Calculated properties

- Al(CH3)3 + HOSiH2OSiH2OH → Al(OSiH2OSiH2OH)(CH3)2 + CH4 transition state (gas phase), singlet path; path: direct proton transfer from the second OH; second reactant: a molecular model of a pair of neighbouring silanols; surface modeled: silica: ωB97X-D3(BJ) Al-C distance (breaking bond) 1.97 angstrom, Mayer bond order of the breaking Al–C bond 1.04, H-O distance (shorter breaking bond) 0.96 Å, H-O Mayer bond order (shorter breaking bond) 0.90, H-O distance (longer breaking bond) 1.15 Å, H-O Mayer bond order (longer breaking bond) 0.47
- CuI* → Cu* + I*, θ-CuAl2(001), Al-terminated, 6.8 CH3·nm⁻² pre-adsorbed, 1.46 nm² cell: harmonic transition-state theory on RPBE//rev-vdW-DF2 (remark: the surface itself rearranges; the layer rearranges into a higher form than its reference, and a lower one may exist; an adsorbed atom has sunk below the surface; no saddle, as the path falls straight to the products) log10 of the backward rate constant in site⁻¹ s⁻¹ at 300 °C and unit coverages 10.3
- reaction 2 Co(acac)3(g) + 11 SiCl4(g) → Co2Si(s) + 10 SiCl2(g) + 9 C2H2(g) + 12 CO(g) + 24 HCl(g), acac: acetylacetonate: optB88-vdW//rev-vdW-DF2 (remark: this method missed its lab check, putting depositions too far uphill) ΔE_rxn (electronic) 72.84 eV, reaction free energy at 200 °C with each gas at 1 bar 36.11 eV, reaction free energy at 300 °C with each gas at 1 bar 29.44 eV, reaction free energy at 400 °C with each gas at 1 bar 22.78 eV
- short-circuited stack of SrO-terminated SrRuO3(001) bottom electrode, tetragonal P4mm BaTiO3 (001) film and Pt(001) top electrode, 17 cation planes thick, ending in TiO2, cubic perovskite SrRuO3 and fcc Pt strained to fit the film, abrupt single-domain model, polarized away from the top interface, reached by spontaneous reversal from the opposite polarity, at the interface that the polarization points toward: r²SCAN+rVV10 (remark: not checked against measurements) Ti(film)–O(electrode) contacts per unit interface area 6.4 per nm², shortest contact distance between film Ti and electrode O atoms 1.82 angstrom, mean contact distance d(Ti_film–O_electrode) 1.82 angstrom, O(film)–Sr(electrode) contacts per unit interface area 25.4 per nm², shortest contact distance between film O and electrode Sr atoms 2.84 angstrom, mean contact distance d(O_film–Sr_electrode) 2.84 angstrom
- [Cu(C5H7O2)2(H2O)2] in aqueous solution, octahedral, doublet, ligand bound by 4 carbonyl O; ligand, in any protonation state: acetylacetonate: B3LYP-D4/C-PCM with no outer waters O–H distance for the bond involving the most positive hydrogen atom 0.970 angstrom, zero-point energy correction 707.1 kJ mol⁻¹, number of atoms directly bonded to the copper atom 6
- the gas-phase protolysis BI(CH3)2 + HI → BI2CH3 + CH4: ωB97X-D3(BJ) activation entropy at 298 K and 1 bar relative to the separated reactants on the singlet surface -159.1 J/(mol K), ΔZPVE from the separated reactants to the singlet TS 6.6 kJ mol⁻¹
- zinc-blende GaSb [F-43m], Br on Sb's site: DD-RSH-CAM (remark: an unsure finite-size correction; not converged with the cell's size; spin-orbit coupling matters here, and is left out) (1+/0) CTL above the VBM 0.80 eV, donor ionization energy (1+/0) 0.21 eV
- α-cristobalite SiO2(101) surface with 4.9 single silanol groups per nm², band of the antisymmetric deformation of CH3 bonded to Si (6 modes per cell) at the reacting site before the step O-SiMe3* + InMe3 → O-InMe2* + SiMe4 (earlier: SiMe3(NMe2) binds at O-H and loses NMe2 as HNMe2), 1.6 nm² cell: rev-vdW-DF2 (remark: not checked against measurements) IR intensity per cell with the field normal to the surface 8.7 km/mol
- H-Ge(111) surface with each top Ge atom singly terminated, etch step (*Ge)SiH2Cl + HCl(g) → *GeH + SiH2Cl2(g) (HCl breaking the last Si-Ge back bond), 1.25 nm² cell: RPBE//r²SCAN+rVV10 (remark: r2SCAN+rVV10 missed its lab check on barriers) activation energy Ea with respect to the adsorbed reactant state 1.60 eV, relative TS energy (separated reactants = 0) 1.63 eV, activation energy of the reverse reaction starting from the adsorbed products 2.17 eV
- gaseous SePhCl⁺, doublet, cation of: chloro(phenyl)selenium: ωB97X-D3(BJ) Hirshfeld charge on Se 0.47 e, Hirshfeld group charge of Ph 0.44 e, Hirshfeld charge on Cl 0.09 e, Hirshfeld atomic spin population of selenium 0.52, Hirshfeld spin population of the Ph ligand 0.39, Hirshfeld atomic spin population of chlorine 0.09
- O/W(110) (2×1), θ = 0.5 ML, threefold-hollow adsorption, recoil ejection of WO from the surface, kick along the outward normal to the group WO as a whole with ligands that it shared with its neighbours, which has 10 W-W and 2 O-W bonds to the surface and whose W lies 1.20 Å below the highest atom, 1.13 nm² cell at 0 K, one trajectory after a recoil of 10.74 eV, the departing fragment being the kicked atoms with any ligands that hung on them, less any that have broken away: r²SCAN molecular dynamics departing fragment's kinetic energy normal to the surface at 202.41 fs 0.72 eV, departing fragment's kinetic energy normal to the surface at 268.41 fs 0.54 eV, departing fragment's kinetic energy normal to the surface at 349.4 fs 0.33 eV
- NH2/NH-terminated β-Si3N4(10-10) (4.5 NH2 nm⁻², 4.5 NH nm⁻²), band of the bend of NH bonded to two Si (mixed with the antisymmetric Si-N stretch of NH bonded to two Si; 5 modes per cell) at the reacting site after the step N-H* + HfCl4 → N-HfCl3* + HCl, 1.3 nm² cell: GGA-PBEsol (remark: such values missed their lab check in r2SCAN+rVV10; the product may have lower forms) intensity-weighted harmonic frequency ΣI_iω_i/ΣI_i 1133 1/cm
- clean tantalum (110) surface, ordered monolayer of the phosphonic acid C12H24F3O3P (R-PO(OH)2 → RPO3H* + ½ H2, R = 12,12,12-trifluorododecyl), 3.26 molecules per nm², 1 per cell: BEEF-vdW on rev-vdW-DF2 geometries (remark: not checked against measurements) energy change per molecule on reaction of the gas with the uncoated surface (negative if energy is released) -3.66 eV, surface work function prior to functionalisation 5.00 eV
- second transition state in the aqueous cleavage of the Si-O bond of Si(CH3)(OH)2-OSiH3 (a cluster model of a low-k organosilicate) by F⁻, 6 further explicit waters, etchant at 1 mol/L, associative path; at this point: Si-O breaks: B3LYP-D4/C-PCM Si–O distance to the leaving group 2.303 angstrom, abs(ν_imag) 179 1/cm
- cubic BAs, chromium incorporated on the boron sublattice (Cr_B), in its lowest form at each charge: HSE06 (remark: not checked against measurements) variation in defect formation energy with Fermi level at the top of the valence band, charge state +1, isotropic volume change of -1.5% 220 meV, variation in defect formation energy with Fermi level at the top of the valence band, charge state +1, isotropic volume change of +1.5% -214 meV, ΔEf at -2% biaxial strain in the (001) plane, lowest-energy defect orientation, q = +1, EF = E_VBM 528 meV, formation energy at -1% strain under [110] uniaxial stress relative to the unstrained crystal, charge state +1, energetically most favourable orientation, Fermi level at the valence band maximum 174 meV, formation energy at +1% strain under [110] uniaxial stress relative to the unstrained crystal, charge state +1, energetically most favourable orientation, Fermi level at the valence band maximum -65 meV
- amorphous multicomponent oxide with In, Ga and Zn cations in a mole ratio of 1:3:6, O atom (bonded to 1 Ga and 3 Zn; 2.67 Å from the defect) at an O vacancy (charge 0; the missing O was bonded to 4 Zn; nearest metals Zn at 1.6 Å, Zn at 1.8 Å, Zn at 1.8 Å, Zn at 2.9 Å and Zn at 3.1 Å): LAK on r²SCAN geometries (remark: such values missed their lab check; a learned potential made the glass) ¹⁷O quadrupolar coupling constant C_Q -2.84 MHz